Computed values

PBEsol+SOC run on trigonal BaTiAs₂O₈ in P-3, N(O) center (4-fold site), 1 out of 24 finished: net spin moment of the cell = 1 μB, largest spin moment on one atom = 0.540 μB, largest orbital moment on one atom, in size = 0.031 μB
DFT-PBEsol run on Ag2CdSiS4 in Pmn21, Ga substituting for Cd, 1 in 4 (remark: doubtful: the moment doesn't fit the electron count, so bands are partly filled on this k-mesh) finished: net spin moment of the cell = 0.779 μB, largest spin moment on one atom = 0.168 μB
DFT (LDA) run on monoclinic O₂I in P2₁/c, neutral v(I) center (4-fold site), 24-atom supercell finished: net spin moment of the cell = 1 μB, largest spin moment on one atom = 0.434 μB
BLYP run on La4Ti3O12 in R-3, Mn substituting for Ti (site 2 of 2), 1 in 6 finished: net spin moment of the cell = 3 μB
DFT-PBEsol run on cubic AgBC₄N₄ in P-43m, Mo(Ag) center, 1 out of 4 finished: net spin moment of the cell = 1 μB, largest spin moment on one atom = 0.237 μB
mBEEF run on LiMnPO5 in P-1, neutral Mn-on-Li antisite, 32-atom cell finished: net spin moment of the cell = 4 μB, largest spin moment on one atom = 4.519 μB
DFT-PBEsol run on wolframite-type ZnMoO₄, Si(Mo) center, 1 out of 4 finished: net spin moment of the cell = 2 μB, largest spin moment on one atom = 0.484 μB
PBEsol+U run on NbVO5 in Pnma, C substituting for O (site 3 of 4), 1 in 20 finished: net spin moment of the cell = 2 μB, largest spin moment on one atom = 1.141 μB